Calculations on Al$_7$P$_4$As$_2$Sb in Cm with PBE0 yield a theoretical energy band gap of 2.05 eV. Calculations on PtZrS$_2$Se$_2$ in Pm with PBE+D3(BJ) yield a formation energy from the elements of -0.89 eV/atom. Calculations on θ-Al$_2$O$_3$ in C2/m (+3% equibiaxial strain in (001)) with DFT (PBEsol) (remark: doubtful) yield a ΔE vs. the undeformed cell of 19.97 meV per atom. Calculations on ZnMg$_3$O$_4$ in R$\bar{3}$m (-2.25% biaxial strain parallel to (10$\bar{1}$0), zero out-of-plane strain) with DFT (PBEsol) yield a ΔE vs. the undeformed cell of 13.68 meV per atom.